Calculated properties

| Formula | Case | Functional | Remark | Mode-averaged phonon scattering rate at 2 THz due solely to defect-induced mass disorder [ns⁻¹] | Mode-averaged phonon scattering rate at 3 THz due solely to defect-induced mass disorder [ns⁻¹] | Mode-averaged phonon scattering rate at 4 THz due solely to defect-induced mass disorder [ns⁻¹] | Mode-averaged phonon scattering rate at 6 THz due solely to defect-induced mass disorder [ns⁻¹] | Mode-averaged phonon scattering rate at 8 THz due solely to defect-induced mass disorder [ns⁻¹] | Mode-averaged phonon scattering rate at 12 THz due solely to defect-induced mass disorder [ns⁻¹] |
|---|---|---|---|---|---|---|---|---|---|
| 4H-SiC | gold atom occupying a silicon lattice site (AuSi), 4H polytype, hexagonal (h) Si site, charge -1, 2 unpaired electrons, no free-carrier scattering, 1e20 defects/cm³ | r2SCAN + T-matrix and Boltzmann transport | this method missed its lab check on dopants that give free carriers; leaves out scattering by the defect's spin or reorientation; the force constants are rough; sensitive to a small gap between the defect's levels | 4.3 | 56 | 790 | 130 | 62 | 68 |